* Cd6Te5S (space group P31m): r²SCAN+rVV10 atomic volume 33 A^3/atom
* KSr4SiS4 (space group Pban): r2SCAN atomic volume 28 A^3/atom
* Hf3Li2Te7 (space group R3): r2SCAN atomic volume 30 A^3/atom
* Li6InSn8Br24 (space group C2): HSEsol atomic volume 32 A^3/atom